First-principles data

## Au2CuSn (P4/mmm)
r2SCAN results
density of states within about 0.2 eV of the Fermi level: 0.295 states/eV per atom
mean Fermi velocity: 10.94 10⁵ m/s
Drude plasma energy (mean over directions): 7.954 eV
Drude plasma energy (in the basal plane): 7.812 eV
Drude plasma energy (along c): 8.231 eV
resistivity times mean free path, ρλ (mean over directions): 9.358 10⁻¹⁶ Ω m²

## MgIrCuGa (F-43m)
LDA (VWN) results
density of states within about 0.2 eV of the Fermi level: 0.376 states/eV per atom
mean Fermi velocity: 7.796 10⁵ m/s

## GaNb₆Ti (#38)
rMS-RPBEl results
density of states within about 0.2 eV of the Fermi level: 1.100 states/eV per atom

## BiHfMg (#129)
HISS results
density of states within about 0.2 eV of the Fermi level: 0.239 states/eV per atom